P63/mmc Ru(10-10) on P4mm PbTiO3(100) was studied in r2SCAN+rVV10 with HSE06 band edges (remark: this method failed a lab check: a barrier's change between two metals on one substrate), where its ΦBn equals 0.868 eV and its ΦBp equals 1.99 eV.

trigonal GeO₂(10-11) on top of CaO(100) was studied in r2SCAN+rVV10 with HSE06 band edges, where its valence band offset (film relative to the substrate) equals -1.95 eV and its conduction band offset (film relative to the substrate) equals -1.83 eV.

Within r2SCAN+rVV10, a WN(10-10)/AlN(10-10) stack is found to have a minimum interfacial distance of 1.81 Å and a potential step due to the interface dipole of 0.688 eV.

Within r2SCAN+rVV10 with HSE06 band edges, AlP(110) on top of Sr₂Sn(100), fit 2 is found to have a valence band offset (film relative to the substrate) of -1.66 eV and a conduction band offset (film relative to the substrate) of 0.0757 eV.